Q: What does r²SCAN+rVV10 give for La2Ge2Br (R-3m, No. 166)?
A: The highest plasma frequency of any direction is 4.24 eV and the ratio of the middle to the lowest plasma frequency is 3.8.

Task: estimate the r2SCAN result for ordered In0.5Ga0.25Al0.25P (I-42m, No. 121).
Answer: computed least direct gap 1.84 eV

Q: What does optB86b-vdW give for SrMg4Sb2Te2 (P-3m1, No. 164)?
A: The density is 4.42 g/cm³ and the energy above competing phases is 46 meV/atom.

Task: estimate the r²SCAN+rVV10 result for Ag2GeBr6 (C2/m).
Answer: magnetic moment 0.0 μB per atom